Computed values

Formula; Symmetry; System; Theory; Remark; E_surf [J/m2]
(010)-oriented Ca2MnO4 surface; Pbam, orthorhombic; 13.9 Å film; MACE-MPA-0 (machine-learned potential); -; 1.51
(010)-oriented In3GaNAs3 surface; Cm, monoclinic; 10.1 Å film; DFT-HSE06; doubtful: it includes the strain energy of another functional's geometry; 0.39